Simulation summary

With PBEsol on r2SCAN geometries, we obtain for Tl on C's site at the intrinsic stacking fault on (111) in C in Fd-3m (charge -1) (remark: not checked against measurements) an E_seg at the site nearest the fault plane, negative for binding of -1.063 eV. Calculations on Co on Zn's site at the I2 stacking fault on (0001) in ZnO in P63mc (charge 0) with DFT (r2SCAN) (remark: not checked against measurements) yield an E_seg at the site nearest the fault plane, negative for binding of -0.013 eV and a change in fault energy per 1% of sites, estimated for a dilute random solid solution of -0.5 mJ/m². With PBEsol on r2SCAN geometries, we obtain for Fe substituting for Ag at an intrinsic stacking fault (ISF) on (111) in elemental silver in Fm3̄m (remark: not checked against measurements) an E_seg at the site nearest the fault plane, negative for binding of 0.048 eV and a ΔE_seg (most favorable site near the fault, negative = segregation favored) of 0.008 eV. Calculations on Ca on Cu's site at the top of the slip by 1/2[1-10] on (110) in Cu in Fm-3m with PBEsol on r2SCAN geometries (remark: not checked against measurements) yield an E_seg at the site nearest the fault plane, negative for binding of -0.576 eV. Calculations on Ti substituting for one Co atom at a depth of 0.7 Å in Si-terminated CoSi₂(111) with rev-vdW-DF2 (remark: this method missed its lab check on pure metals; the thin clean slab is slightly more stable with its upper planes slid; reference state: metastable, as the impurity lies lower away from the site) yield an energy of segregation from the corresponding site 3.8 Å deep to this site (negative if favorable) of -0.76 eV. With DFT (r2SCAN), we obtain for Ir substituting for Ru at the unstable stacking fault for 1/3[11̄00] slip on (0001) in ruthenium metal in P6₃/mmc (remark: not checked against measurements; the reference site may not be converged) an E_seg at the site nearest the fault plane, negative for binding of -0.073 eV and a change in fault energy per 1% of sites, estimated for a dilute random solid solution of -2.1 mJ/m². Calculations on a single In-for-Ni substitution 0.5 Å under the mixed Ni–Si termination of NiSi(111) (cell edges b₀ < a₀ < c₀) with RPBE on rescaled rev-vdW-DF2 geometries (remark: the same calculation in rev-vdW-DF2 missed its lab check on pure metals; a host atom moved far off its site; reference state: metastable, as a structure with a displaced host atom lies over 1 eV lower) yield an energy of segregation from the corresponding site 4.0 Å deep to this site (negative if favorable) of -2.88 eV. With HSE06 on r2SCAN geometries, we obtain for Na substituting for Zn at an intrinsic stacking fault (ISF) on (111) in zinc telluride in F4̄3m (charge state -1) (remark: not checked against measurements) a dopant segregation energy at the site closest to the fault plane, taken from the side of the polar fault with the lower dopant energy, negative values meaning segregation is favored of -0.040 eV. Calculations on Sb substituting for Si at an intrinsic stacking fault (ISF) on (111) in silicon in Fd3̄m (charge state +1) with HSE06 on r2SCAN geometries (VASP) (remark: not checked against measurements; may be wrong, to judge by measurements) yield an E_seg at the site nearest the fault plane, negative for binding of -0.039 eV. Calculations on Li substituting for Nb at the unstable stacking fault for 1/2[11̄1] slip on (110) in niobium metal in Im3̄m with DFT (r2SCAN) (remark: not checked against measurements) yield an E_seg at the site nearest the fault plane, negative for binding of -0.185 eV and a change in fault energy per 1% of sites, estimated for a dilute random solid solution of -6.5 mJ/m². Calculations on Cr substituting for W at the unstable stacking fault for 1/2[111̄] slip on (112) in tungsten in Im3̄m with DFT (r2SCAN) (remark: not checked against measurements) yield an E_seg at the site nearest the fault plane, negative for binding of -0.262 eV. Calculations on the (112) slab of tetragonal MoSi₂ with one B atom substituted at the Mo site 1.1 Å below its Si-terminated surface (B moves off-site on relaxation) with rev-vdW-DF2 (remark: this method missed its lab check on pure metals; metastable, as a structure with a displaced host atom lies lower; reference state: metastable, as the impurity lies lower away from the site) yield an energy of segregation from the corresponding site 5.0 Å deep to this site (negative if favorable) of -1.10 eV. With r2SCAN (VASP), we obtain for interstitial Li at the intrinsic stacking fault on (111) in Ge in Fd-3m (charge +1) (remark: not checked against measurements; the reference site may not be converged) a ΔE_seg, most favourable site in the fault, negative values favouring segregation of -0.110 eV. With RPBE on r2SCAN geometries, we obtain for Pt substituting for W at the (110) stacking fault in tungsten disilicide in I4/mmm (rigid-body shift (1/4)[11̄1]) (remark: not checked against measurements) an E_seg at the site nearest the fault plane, negative for binding of 0.312 eV and a ΔE_seg (most favorable site near the fault, negative = segregation favored) of -0.332 eV. With RPBE on r2SCAN geometries, we obtain for Nb substituting for Ti at the unstable stacking fault for 1/2[11̄0] slip on (110) in titanium mononitride in Fm3̄m (remark: not checked against measurements) an E_seg at the site nearest the fault plane, negative for binding of -0.109 eV. Calculations on Sb on Si's site at the stacking fault on (001) in TiSi2 in Fddd (with a shift of 1/4[110], axes b < a < c) with RPBE on r2SCAN geometries (remark: not checked against measurements) yield an E_seg at the site nearest the fault plane, negative for binding of -0.148 eV.